Simulation summary

[r2SCAN+rVV10] H-terminated Si(110) (apart from the reaction site), band of the antisymmetric Ge-H stretch of GeH3 bonded to Ge (2 modes per cell) at the reacting site after the step Ge2H6(g) → Ge2H5* + H* (at two bonded surface atoms (bare Si and bare Si)), A_cell = 1.3 nm² (remark: not checked against measurements; the product may have lower forms): per-cell infrared absorption intensity for light polarized normal to the surface = 41 km/mol
[rev-vdW-DF2] OH-terminated α-cristobalite SiO2(101) with 4.9 single Si-OH groups per nm², band of the O-H stretch of OH bonded to La (one mode per cell) at the reacting site before the step La-O-H* + HfCl4 → La-O-HfCl3* + HCl (earlier: LaCp3 binds at O-H and loses Cp as CpH, then H2O replaces the grafted group's Cp with OH, releasing CpH (twice)), A_cell = 1.6 nm² (remark: not checked against measurements; other bonds also changed, which the equation doesn't show): per-cell infrared absorption intensity for light polarized normal to the surface = 65 km/mol
[PBEsol] hydroxylated MgO(111) with 13.1 bridging OH groups per nm², band of the O-H stretch of OH bonded to three Mg (9 modes per cell) at the reacting site before the step O-H* + Hf(NMe2)4 → O-Hf(NMe2)3* + HNMe2, A_cell = 0.9 nm² (remark: not checked against measurements; rough, from few k-points): absolute IR intensity A per cell (E ∥ surface, both directions summed) = 0.0 km/mol
[rev-vdW-DF2] β-Si3N4(0001) surface terminated with 6.0 NH2 and 6.0 NH per nm², band of the Si-N stretch of NH2 bonded to Hf and Si (2 modes per cell) at the reacting site after the step N-HfCl(NH2)2* + NH3 → N-Hf(NH2)3* + HCl (earlier: HfCl4 binds at N-H and loses Cl as HCl, then NH3 replaces the grafted group's Cl with NH2, releasing HCl (twice)), A_cell = 1.5 nm² (remark: not checked against measurements; the product may have lower forms; less sure, as it couples to atoms that were held): per-cell infrared absorption intensity for light polarized normal to the surface = 4.4 km/mol
[rev-vdW-DF2] a-InGaZnO4 terminated by OH at an areal density of 6.9 nm⁻², band of the skeletal bend at OH bonded to Ga and In (mixed with the skeletal bend at C bonded to three C and N; In-O stretch of OH bonded to Ga and In; one mode per cell) at the reacting site before the step O-SiH2(NHtBu)* + H2O → O-SiH2(OH)* + tBuNH2 (earlier: SiH2(NHtBu)2 binds at O-H and loses NHtBu as tBuNH2), A_cell = 1.2 nm² (remark: not checked against measurements; one small patch, and a learned potential made the glass; less sure, as it couples to atoms that were held): per-cell infrared absorption intensity for light polarized normal to the surface = 0.0 km/mol
[r2SCAN+rVV10] hydroxylated alpha-Al2O3 (1-102) carrying 4.1 × 10¹⁴ terminal and 4.1 × 10¹⁴ bridging OH per cm², band of the antisymmetric deformation of CH3 bonded to Si (6 modes per cell) at the reacting site after the step O-H* + SiMe3(NMe2) → O-SiMe3* + HNMe2, A_cell = 1.2 nm² (remark: not checked against measurements; the product may have lower forms): per-cell infrared absorption intensity for light polarized normal to the surface = 6.2 km/mol
[PBEsol] bare Ru(0001), band of the C-O stretch of CO bonded to Ru (mixed with the C-O stretch of CO bonded to W; one mode per cell) at the reacting site before the step W(CO)5* → W(CO)4* + CO* (earlier: W(CO)6 dissociates at its bond to CO), 1.0 nm² cell (remark: not checked against measurements): per-cell infrared absorption intensity for light polarized normal to the surface = 11 km/mol
[PBEsol] hydroxylated monoclinic HfO2(-111) with terminal and bridging OH densities of 2.3 and 2.3 nm⁻² respectively, band of the C-C stretch of CH3 bonded to C (one mode per cell) at the reacting site after the step O-H* + ZnEt2 → O-ZnEt* + C2H6, A_cell = 1.3 nm² (remark: not checked against measurements; the product may have lower forms): per-cell infrared absorption intensity for light polarized normal to the surface = 0.0 km/mol